[r²SCAN] alpha-quartz SiO2 (P3221), Al on Si's site next to interstitial H, charge 0: Bader charge of O (one atom 0.9 Å from the defect's centre) = -1.54 e, Bader charge of O (one atom 1.8 Å from the defect's centre) = -1.61 e, Bader charge of O (one atom 2.4 Å from the defect's centre) = -1.62 e, Bader charge of Si (one atom 2.5 Å from the defect's centre) = 3.23 e, Bader charge of O (one atom 2.6 Å from the defect's centre) = -1.61 e, Bader charge of O (one atom 3.0 Å from the defect's centre) = -1.62 e
[LAK with a full core hole on r²SCAN geometries] amorphous oxide with a metal composition of In:Ga:Zn = 1:1:4, O atom (neighbours Zn at 1.96 Å (which has 4 O), Zn at 1.97 Å (4 O), Zn at 2.01 Å (4 O), In at 2.22 Å (6 O)), defect-free, quenched sample 1, 1 eV broadening, energy scale calibrated to ZnO's measured peak (remark: not checked against measurements; a learned potential made the glass): peak cross-section of the O K-edge absorption (1st of 4 peaks) = 0.76 Mb, peak cross-section of the O K-edge absorption (2nd of 4 peaks) = 0.88 Mb, peak cross-section of the O K-edge absorption (3rd of 4 peaks) = 0.78 Mb, peak cross-section of the O K-edge absorption (4th of 4 peaks) = 0.43 Mb
[ωB97X-D3(BJ)] gas-phase reaction HfCp2Cl2 + Si(OH)3(Si(OH)3) → Hf(Si(OH)3)Cp2Cl + SiCl(OH)3, second reactant: a molecular model of an oxygen vacancy, which is an Si-Si bond; surface modeled: silica (remark: another of the model's groups binds in the highest saddle, which may lie too low): activation entropy at 298 K and 1 bar (from separated reactants, singlet path) = -221.6 J/(mol K), zero-point contribution to the activation enthalpy (from separated reactants, singlet path) = 6.7 kJ/mol
[r²SCAN-D4//PBE0-D3(BJ)] gas-phase reaction Zr(NMe2)4(C2H4) → Zr(NMe2)4 + C2H4 (remark: not checked against measurements; a ligand is only loosely held): bond dissociation enthalpy at 298 K = 11.5 kJ/mol
[PBEsol ΔSCF on r²SCAN+rVV10 geometries] Ir(111)-(2×2) with 0.25 ML of O in fcc sites, C atom (bonded to H and 2 C; C-C 1.38 to 1.48 Å) of intact adsorbed MgCp2, coverage 0.98 per nm² (remark: not checked against measurements; partly dissociated, with a bond stretched by over 18%): core-level C 1s binding-energy shift (relative to C bonded to H, 2 C and Mg in gaseous MgCp2, after adding the adsorbate-free surface's work function) = -0.53 eV
[HSE06] an O vacancy near the interface of HfSiO4 on Si(001), 0.4 Å into the amorphous HfSiO4 from interface 1, the upper (001) face of Si against HfSiO4, at a site bonded to 1 Hf + 1 Si (remark: one site in one model): net spin moment (charge state +2) = 0.00 μB, shortest distance across the vacancy, Si-Hf (charge state +2) = 4.13 Å
[optB88-vdW//r²SCAN+rVV10] clean TiN(100), tricarbonyl(trimethylenemethane)ruthenium adsorbed on a full inhibitor layer of CF3COOH (bound by CF3COOH → C2O2F3* + ½ H2; 5.6 per nm²), less one molecule per cell,, 1.78 nm² cell (remark: not checked against measurements; its electronic state is in doubt): molecular adsorption energy (negative if bound) = -0.80 eV
[r²SCAN-D4//PBE0-D3(BJ)] gas-phase reaction Ta(SiCl3)Cl4 → TaCl4 + SiCl3 (remark: not checked against measurements): bond dissociation enthalpy at 298 K = 177.0 kJ/mol
[HSE06] h-BN (P6₃/mmc, No. 194), H–H defect pair (Hᵢ–Hᵢ), at the measured lattice, charge +1, spin 1/2, about Cs symmetry, nucleus: N with 1 H at 1.03 Å and 3 B at 1.52 to 1.56 Å, 2.28 Å from the atom with the most spin (remark: this charge is never the stable one): net p spin on the atom (in its PAW sphere) = 0.017 electrons
[GGA-PBEsol] graphene with an adsorbed Ni_2 cluster, lowest form found, unreacted with the surface (remark: the same calculation in r2SCAN+rVV10 missed its lab check): binding energy per atom against isolated adatoms (positive if bound) = 0.21 eV, energy to detach one atom as an isolated adatom = 0.41 eV, energy per atom relative to the bulk metal = 3.16 eV, binding energy per atom against free atoms (positive if bound) = 2.30 eV
[PBE0-D3(BJ)//ωB97X-D3(BJ)] the gas-phase ion-pair formation e⁻ + WF3(OH) → WF3⁺ + OH⁻ + e⁻ (remark: not checked against measurements; a ground state's spin is unsure): thermochemical threshold energy at 0 K = 11.31 eV
[r²SCAN] two H trapped at one O vacancy in amorphous In–Ga–Zn–O with an In:Ga:Zn cation ratio of 4:2:3 (remark: a learned potential made the glass; not checked against measurements): standard deviation over sites of the reaction energy per H of filling the vacancy from H2 gas (charge 0 when empty and 0 when filled, Fermi level at the conduction band minimum) = 0.08 eV, standard deviation over sites of the reaction energy per H of filling the vacancy from H2 gas (charge +2 when empty and 0 when filled, Fermi level at the conduction band minimum) = 0.15 eV
[rev-vdW-DF2//r²SCAN+rVV10] clean Cu(111) surface, reaction [CH3S]* + Ru(EtCp)2 → EtCp* + [CH3S]Ru(EtCp)* (Ru(EtCp)2 = bis(ethylcyclopentadienyl)ruthenium) at a full inhibitor layer of methanethiol (bound by MeSH → CH3S* + ½ H2; 6.1 per nm²), 1.48 nm² cell (remark: not checked against measurements; a lower path may exist; from a constrained structure, not a true saddle): transition-state energy (relative to the separated reactants) = 1.40 eV, activation barrier (from the adsorbed state) = 2.10 eV
[DD-r²SCAN] 2H-AlN, Al-site Cd (Cd_Al), net spin 2 μB at charge +1 and 1 μB at charge 0 (remark: such values missed their lab check): vertical emission energy if radiative (electron capture at charge +1) = 5.21 eV, vertical photoionization energy (electron release from charge 0) = 6.37 eV, vertical emission energy if radiative (hole capture at charge 0) = 0.27 eV, vertical photoionization energy (hole release from charge +1) = 1.44 eV
[HSE06] wurtzite GaN with Be on 8.33% of the cation sites and Si on 8.33% of the cation sites, stress-free, one quasi-random Ga40Be4Si4N48 cell (remark: not checked against measurements): lattice constant a = 3.136 Å, lattice constant c = 5.100 Å
[r²SCAN+rVV10] substrate-free film of 6 cation layers cut parallel to (0001) from a wurtzite-type GaN crystal (P63mc), 2×2 cell, with 3 × (F⁻ added on the positive face and H⁺ added on the negative face) per 35 Å² cell (remark: not checked against measurements): polar displacement in the film's middle as a share of the bulk's (along the bulk's direction) = 101 %, polar displacement of the cations relative to the anions in the film's middle (in-plane magnitude) = 0.000 Å, polar displacement of the cations relative to the anions in the film's middle (toward the positive face) = 0.648 Å
[B3LYP-D4/C-PCM with 12 explicit outer waters] Ga(C₃H₃O₄)(H₂O)₅²⁺ (aq), octahedral, singlet, ligand bound by 1 carboxyl O, protonated at carboxyl O; ligand, in any protonation state: malonate: mean bond length from Ga to the ligand's carboxyl O = 1.972 Å, mean bond length from Ga to water = 2.001 Å, number of hydrogen bonds donated to the outer waters = 9, number of hydrogen bonds accepted from the outer waters = 2
[r²SCAN] crystalline germanium (Fd-3m) with 3.4×10²⁰ cm⁻³ of arsenic impurities occupying 0.781% of the lattice sites, periodic array of neutral dopants, at the undoped r2SCAN lattice (remark: not checked against measurements; rough, as the carriers share unlike valleys): computed change in the band gap from the dopants' lattice strain alone = -0.010 eV
[r²SCAN+rVV10//rev-vdW-DF2] Ru(CO)₂ adsorbed on the Ru(10-15) surface (remark: the same calculation in rev-vdW-DF2 missed its lab check): formation energy (against Ru(s), CH4(g), H2O(g) and H2(g)) = 2.16 eV
[r²SCAN+rVV10] Ru(EtCp)2 adsorbed on fluorinated wurtzite ZnO(10-10), with 11.9 F per nm², coverage 0.50 per nm², intact (remark: the surface is metastable, as it has a lower form; a bond of the surface opens): net Bader charge on the adsorbate = 0.44 e, vacuum level shift on adsorption = -1.64 eV
[rev-vdW-DF2] Cp adsorbed on Si-terminated PtSi(011) (axes b < a < c): shortest bond from adsorbate C to surface Si = 1.94 Å, shortest bond from adsorbate C to surface Pt = 2.28 Å, longest C-C bond length within the adsorbate = 1.54 Å
[rev-vdW-DF2//r²SCAN+rVV10] hydroxylated monoclinic ZrO₂(-111) with 4.5 bridging OH nm⁻², reaction O-H* + Ru(chd)(CO)3 → O-Ru(CO)3(chd·H)* (Ru(chd)(CO)3 = tricarbonyl(1,3-cyclohexadiene)ruthenium), 1.33 nm² cell (remark: r2SCAN+rVV10 missed its lab check on barriers; a lower path may exist): activation barrier (from the adsorbed state) = 2.02 eV, transition-state energy (relative to the separated reactants) = 1.36 eV
[ωB97M-V/SMD//B3LYP-D4 with no outer waters and a literature proton hydration energy] aqueous half-reaction [VCl(H2O)5]²⁺ + e⁻ ⇌ [VCl(H2O)5]⁺ (remark: this method missed its lab check; the method's mean absolute error on like measurements is 0.49 V): standard reduction potential vs SHE = 0.49 V
[DD-PBE0] oxygen vacancy in amorphous In–Zn–O (In:Zn = 5:1), 174-atom sample no. 4, Fermi level at the conduction band minimum, against ½O2 (remark: a learned potential made the glass; not checked against measurements; corrected for the glass's own relaxation): lowest formation energy plus long-range migration barrier (charge +2) = 2.81 eV